DFT results

HSE06 predicts that NaAlS2 (I-42d) has a calculated min. direct gap of 4.78 eV and a ρ of 2.08 g/cm3.